| compound | case | theory | remark | result |
|---|---|---|---|---|
| polar orthorhombic (Pca21) ZrO2 with Sc on 12.5% of the cation sites and W on 6.25% of the cation sites | stress-free, one quasi-random Zr26Sc4W2O64 cell, uniform polarization reversal with the polar and spacer layers swapping roles | DFT (PBEsol) | not checked against measurements | energy of the reversed state relative to the start, with the dopants left in place -2.0 meV per formula unit; spontaneous polarization (half the charge switched along c) 49.9 μC/cm² |
| polar orthorhombic (space group No. 29) ZrO2 with La on 6.25% of cation sites, compensating V_O on 1.56% and uncompensated V_O on 3.12% of O sites | zero external stress, single Zr30La2O61 SQS cell, concerted ferroelectric switching by O migration across the cation layers via Pbcm | DFT-LDA | not checked against measurements; an electronic state is unsure | energy of the reversed state relative to the start, with the dopants left in place 5.7 meV per formula unit |
| ZrO2 (polar orthorhombic Pca2₁) doped with Be on 3.12% of the cation sublattice and charge-balanced by vacancies on 1.56% of O sites | (111) layer under equibiaxial strain of +2%, one Zr31BeO63 special quasi-random cell, domain-wall-free switching with interchange of spacer and polar sublayers | r2SCAN meta-GGA | not checked against measurements | energy of the reversed state relative to the start, with the dopants left in place 1.2 meV per formula unit; spontaneous polarization (half the charge switched along c) 37.0 μC/cm² |
| Si- and Ti-codoped o-HfO2 (Pca2₁), Si at 6.25% and Ti at 6.25% of the cation sublattice | unstressed, a single quasi-random Hf28Si2Ti2O64 supercell, uniform P reversal in which polar and spacer layers trade places | DFT-LDA | not checked against measurements; the polar phase is strongly distorted | energy of the reversed state relative to the start, with the dopants left in place -0.7 meV per formula unit; spontaneous polarization (half the charge switched along c) 37.9 μC/cm² |
| Ca- and W-codoped o-HfO2 (Pca2₁), Ca at 6.25% and W at 6.25% of the cation sublattice | unstressed, a single quasi-random Hf28Ca2W2O64 supercell, uniform P reversal in which polar and spacer layers trade places | DFT-LDA | not checked against measurements | energy of the reversed state relative to the start, with the dopants left in place -3.3 meV per formula unit; spontaneous polarization (half the charge switched along c) 56.6 μC/cm² |
| Hf0.5Zr0.5O2 in the polar orthorhombic phase (space group Pca2_1, No. 29) with uncompensated V_O on 3.12% of O sites | (111) layer under equibiaxial strain of +2%, one Hf16Zr16O62 special quasi-random cell, domain-wall-free switching with interchange of spacer and polar sublayers | DFT-LDA | not checked against measurements | energy of the reversed state relative to the start, with the dopants left in place 10.8 meV per formula unit; spontaneous polarization (half the charge switched along c) 53.1 μC/cm² |
| polar orthorhombic (Pca21) ZrO2 with La on 6.25% of the cation sites and Nb on 6.25% of the cation sites | (001) film at +2% biaxial strain, one quasi-random Zr28La2Nb2O64 cell, uniform polarization reversal through the tetragonal structure | r²SCAN+rVV10 | not checked against measurements; the tetragonal structure is no minimum here, so the path may pass by others | energy of the reversed state relative to the start, with the dopants left in place -5.8 meV per formula unit; spontaneous polarization (half the charge switched along c) 41.5 μC/cm² |
| HfO2 (polar orthorhombic Pca2₁) doped with Er on 6.25% of the cation sublattice and charge-balanced by vacancies on 1.56% of O sites | (001) layer under equibiaxial strain of 0%, one Hf30Er2O63 special quasi-random cell, domain-wall-free switching with interchange of spacer and polar sublayers | r2SCAN meta-GGA | not checked against measurements | energy of the reversed state relative to the start, with the dopants left in place 15.3 meV per formula unit; spontaneous polarization (half the charge switched along c) 47.4 μC/cm² |
| Hf0.75Zr0.25O2 (polar orthorhombic Pca2₁) doped with Ba on 3.12% of the cation sublattice and charge-balanced by vacancies on 1.56% of O sites | unstressed, a single quasi-random Hf23Zr8BaO63 supercell, uniform P reversal in which polar and spacer layers trade places | DFT-LDA | not checked against measurements | energy of the reversed state relative to the start, with the dopants left in place 30.6 meV per formula unit; spontaneous polarization (half the charge switched along c) 51.7 μC/cm² |
| Ba- and W-codoped o-ZrO2 (Pca2₁), Ba at 6.25% and W at 6.25% of the cation sublattice | zero stress, single Zr28Ba2W2O64 SQS, homogeneous polarization switching via the tetragonal phase | DFT-LDA | not checked against measurements; the tetragonal structure is distorted | energy of the reversed state relative to the start, with the dopants left in place -14.6 meV per formula unit; spontaneous polarization (half the charge switched along c) 50.8 μC/cm² |
| polar orthorhombic (Pca21) Hf0.5Zr0.5O2 with S on 6.25% of the anion sites | stress-free, one quasi-random Hf16Zr16O60S4 cell, uniform polarization reversal through the tetragonal structure | r2SCAN meta-GGA | not checked against measurements; the tetragonal structure is no minimum here, so the path may pass by others | energy of the reversed state relative to the start, with the dopants left in place 0.2 meV per formula unit; spontaneous polarization (half the charge switched along c) 63.5 μC/cm² |
| polar orthorhombic (Pca21) HfO2 with N on 1.56% of the anion sites and F on 1.56% of the anion sites | zero stress, Hf32O62NF supercell, homogeneous switching with the polar and spacer layers exchanging roles | DFT (PBEsol) | not checked against measurements | energy of the reversed state relative to the start, with the dopants left in place 26.8 meV per formula unit; spontaneous polarization (half the charge switched along c) 53.4 μC/cm² |
| polar orthorhombic (Pca21) ZrO2 with In on 6.25% of the cation sites and compensating vacancies on 1.56% of the O sites | (111) film at +2% biaxial strain, one quasi-random Zr30In2O63 cell, uniform polarization reversal through the tetragonal structure | r2SCAN meta-GGA | not checked against measurements | energy of the reversed state relative to the start, with the dopants left in place -4.1 meV per formula unit; spontaneous polarization (half the charge switched along c) 41.8 μC/cm² |
| Y- and P-codoped o-Hf0.5Zr0.5O2 (Pca2₁), Y at 3.12% and P at 3.12% of the cation sublattice | unstressed, a single quasi-random Hf15Zr15YPO64 supercell, uniform P reversal in which polar and spacer layers trade places | DFT-LDA | not checked against measurements | energy of the reversed state relative to the start, with the dopants left in place 30.5 meV per formula unit; spontaneous polarization (half the charge switched along c) 51.1 μC/cm² |
| polar orthorhombic (Pca21) HfO2 with Ce on 6.25% of the cation sites | (001) film, +1% biaxial strain, Hf30Ce2O64 SQS cell, homogeneous polarization switching via the tetragonal phase | DFT-LDA | not checked against measurements; the tetragonal structure is distorted | energy of the reversed state relative to the start, with the dopants left in place 3.1 meV per formula unit; spontaneous polarization (half the charge switched along c) 51.2 μC/cm² |